rev-vdW-DF2 predicts that a single Pd adatom on diamond(111), with one H on each top C atom (remark: the same calculation in r2SCAN+rVV10 missed its lab check on metal adatoms) has an adsorption energy from the free atom (negative if bound) of -0.950 eV.
r²SCAN molecular dynamics gives the recoil ejection of GaCl from the surface of rearranged form of amorphous InGaZnO4 with OH, then modified (OH replaced by Cl: 5.2 per nm²) (kick along the outward normal to the group GaCl as a whole with ligands that it shared with its neighbours, which has 3 Ga-O and 1 Cl-In bonds to the surface and whose Ga lies 3.27 Å below the highest atom, 1.16 nm² cell at 0 K, one trajectory after a recoil of 15.49 eV) (remark: a learned potential made the glass) a kinetic energy of the GaCl along the normal (at 10.3 fs) of 13.81 eV, a kinetic energy of the GaCl along the normal (at 20.8 fs) of 10.81 eV, a kinetic energy of the GaCl along the normal (at 32.8 fs) of 7.83 eV, a kinetic energy of the GaCl along the normal (at 46.3 fs) of 6.39 eV, a kinetic energy of the GaCl along the normal (at 61.3 fs) of 5.28 eV and a kinetic energy of the GaCl along the normal (at 79.3 fs) of 4.18 eV.
DFT-r2SCAN gives an O atom (bonded to 3 Ga; 3.84 Å from the defect) at an O vacancy (charge 0; the missing O was bonded to 2 Ga and 1 Zn; nearest metals Ga at 1.4 Å, Ga at 1.7 Å, Zn at 2.1 Å, Ga at 3.5 Å and Ga at 3.8 Å) in amorphous oxide of Ga and Zn in the atomic ratio 2:1 (remark: such values missed their lab check; a learned potential made the glass) a quadrupole coupling C_Q of ¹⁷O of 6.10 MHz and a field-gradient asymmetry η of 0.34.
HSE06 on r²SCAN geometries gives a Ga atom (bonded to 4 O; 3.25 Å from the defect) at an O vacancy (charge +2; the missing O was bonded to 2 In and 1 Ga; nearest metals Ga at 2.0 Å, In at 2.2 Å, In at 2.5 Å, Ga at 3.3 Å and Zn at 3.6 Å) in amorphous oxide with a metal composition of In:Ga:Zn = 2:1:2 (remark: such values missed their lab check; a learned potential made the glass; includes a lasting rearrangement of the glass) a quadrupole coupling C_Q of ⁷¹Ga of 32.5 MHz.